In experiments on GeO2 (amorphous, vitreous), the Young's modulus is 43.3 GPa (298 K). In experiments on GeO2 (rutile structure, P42/mnm), the shear modulus is 150.8 GPa (298 K, isotropic average). PBE gives α-cristobalite germanium dioxide a mh* (harmonic average over directions) of 2.946 mₑ, a VRH shear modulus G of 23.71 GPa, a polycrystalline Young's modulus (Hill) of 48.62 GPa, a stiffness matrix element C11 of 44.34 GPa, a stiffness matrix element C12 of -0.19 GPa and a stiffness matrix element C13 of 7.30 GPa.
GFN1-xTB (tight binding) predicts that ordered Si2.5Ge0.5N4 (space group No. 6) (under uniaxial strain of -1.2% in the [010] direction) has a mh* (harmonic average over directions) of 1.867 mₑ, a strain energy per atom of 1.657 meV per atom and a uniaxial stress (tension positive) of -3.840 GPa.
PBEsol predicts that HfZrO4 (space group Pc) (remark: doubtful) has a mh* (harmonic average over directions) of 2.485 mₑ.
PBEsol predicts that the gallium aluminum tin oxide Ga2Al2SnO8 (space group No. 12) (remark: doubtful) has a mh* (harmonic average over directions) of 3.320 mₑ.